Crystal	System	Theory	Remark	Result
adsorbed oxygen atom on a ruthenium (0001) surface already carrying 1.9 cyclopentadienyl ligands per square nanometer	periodic surface cell of 1.59 square nanometres	optB88-vdW//rev-vdW-DF2	the same calculation in rev-vdW-DF2 missed its lab check on clean surfaces	ΔE_form (ref. H₂O(g) and H₂(g)) -0.63 eV
CH2CHC adsorbed on Mo(110)	-	r2SCAN+rVV10//rev-vdW-DF2	the same calculation in rev-vdW-DF2 missed its lab check	ΔE_form (ref. CH₄(g) and H₂(g)) 2.14 eV